First-principles data

Cd3Mo(H2PO3)8·4H2O (space group P1); r2SCAN+rVV10; ΔH_f -1.4 eV/atom
Nb₂Se₂S (space group P2₁/m); r²SCAN; mass per unit volume 6.28 g/cc; ΔE vs. competing phases 38 meV/atom; cohesive energy per atom 5.28 eV/atom; Fermi-level density of states 0.37 per eV per atom